A surface Cu atom (bonded to 9 Cu, and to C of the adsorbate; 0.1 Å above the adsorbate-free surface's top heavy atom; one of 2 alike) beside intact adsorbed C2F4 on bare Cu(111) (coverage 1.14 per nm²) was studied in r²SCAN ΔSCF on r²SCAN+rVV10 geometries (remark: its lab check passed, but had no case like this), where its core-level Cu 2p3/2 binding energy (from the Fermi level, calibrated to one measured line) equals 932.85 eV, its core-level Cu 2p3/2 binding-energy shift (relative to the substrate's own line) equals 0.05 eV, its initial-state part of the Cu 2p3/2 shift (relative to the substrate's own line) equals 0.35 eV and its final-state (screening) part of the Cu 2p3/2 shift (relative to the substrate's own line) equals -0.30 eV.